{"compound": "As2C2Hf3V", "space_group": "P3m1", "system": "neutral vanadium antisite on the Hf site (site 2 of 3), 32-atom cell", "method": "r2SCAN", "average outward relaxation of the first-neighbor shell around the defect [angstrom]": -0.046, "maximum host-atom displacement Δr_max [angstrom]": 0.105}